Computed values

[PBE] PbSiGe2 (No. 156): N(EF) = 0.162 states/eV per atom, average electron speed at the Fermi level = 3.659 10⁵ m/s
[PET-MAD-S 1.6 (machine-learned potential)] Zn6S2Se3Te (No. 156) (remark: without LO-TO splitting): highest optical phonon frequency at Γ = 325 cm⁻¹
[PBE+D4] Al6P4AsSb (No. 8) (remark: doubtful: it includes the strain energy of another functional's geometry): formation enthalpy = -0.42 eV atom⁻¹
[HSE06@PBE] Cs2Pb2F3I3 (No. 25): calculated band gap = 3.41 eV